Simulation summary

Q: What does r²SCAN+rVV10 give for monoclinic La₃Pt₄In₇ (C2/m)?
A: The enthalpy of formation is -0.88 eV/atom.

Task: estimate the r²SCAN+U result for FeGa2O4 (Imma).
Answer: volumetric mass density 5.90 g/cc and energy above the convex hull of competing phases 17 meV per atom

Q: What does r2SCAN give for Mn2Ge3O8 (C2/m)?
A: The calculated Eg is 1.76 eV.

Task: estimate the r2SCAN result for monoclinic AgBiCl₄ (C2/c).
Answer: cell volume per atom 31.5 Å³ per atom